Simulation summary

With DFT-r2SCAN, we obtain for aluminum impurity diffusion along the Σ7 [-111](321) STGB of FCC copper (remark: this method missed its lab check) an activation energy including any defect formation (along [-111]) of 1.11 eV, an activation energy including any defect formation (along [1-45]) of 1.11 eV, an activation energy in the easiest direction minus the bulk's of -0.77 eV and an activation energy in the easiest direction minus the bulk's, plus the segregation energy of -0.90 eV.